DFT results

With DFT (PBEsol), we obtain for Cd2YBiO4Br2 (Pm) a lattice parameter a of 6.579 angstrom, a b-axis lattice constant of 4.180 angstrom, a unit-cell parameter c of 7.651 angstrom and a β (conventional cell) of 91.81 deg.

Calculations on MoAsI (P6₃mc) with rev-vdW-DF2 yield a lattice parameter a of 3.429 angstrom and a unit-cell parameter c of 13.06 angstrom.